Computed values

formula	space group	case	method	result
(110) cristobalite-like germanium diselenide surface	I-42d	-	r²SCAN+rVV10	IP 5.96 eV
hexagonal Hg2Li	P6222	-	r²SCAN	bulk modulus B0 34 GPa
rhombohedral Ta4Cu2O11	R-3c	-	r²SCAN+U	rigidity modulus 39 GPa; Young's modulus 109 GPa
Mo3S4	R-3	-	r²SCAN	bulk modulus B0 70 GPa
tetragonal BiLiSe2	P41212	carriers: electrons	HSE06	smallest HSE06-calculated vertical energy difference between the electron band and the next band near the CB edge 0.00 eV; min[E_CB2(k) − E_CB1(k)] for k near the CBM (HSE06, up to 5 eV) 0.00 eV
LaSbSiO6	P21/c	-	Boltzmann equation in r²SCAN	ratio of coherence conductivity κc to total lattice thermal conductivity κL at 300 K (BTE with the r2SCAN functional) 9.44 %; anisotropy factor κ_lat(max)/κ_lat(min) at T = 300 K from the BTE with the r2SCAN meta-GGA 2.19; lattice thermal conductivity along the least conductive direction at 300 K (r2SCAN) 2.30 W/(m·K); mean phonon Γ/ω at 300 K (r2SCAN BTE) 1.41 %; directionally averaged lattice thermal conductivity κL at 300 K from the r2SCAN phonon BTE 3.48 W/(m·K)
(051) orthorhombic Fe2CoN3 surface	Imm2	-	r²SCAN	surface formation energy 1.41 J/m2
tetragonal Au4Pd2Sc3	I4/mmm	-	r²SCAN	volume 17.8 Å³/atom